Crystal	Space group	Functional	Remark	Energy of mixing from ScIn2AlO6 and ScGa2AlO6 in the R3 structure [meV/atom]
AlGaInScO6	R3, rhombohedral	LAK	doubtful: it includes the strain energy of another functional's geometry	26.22